Calculated properties

With AM05, we obtain for HfZr2SnO8 in P-42m a mixing enthalpy with respect to P-43m Zr₃SnO₈ and P-43m Hf₃SnO₈ of 0.023 meV/atom.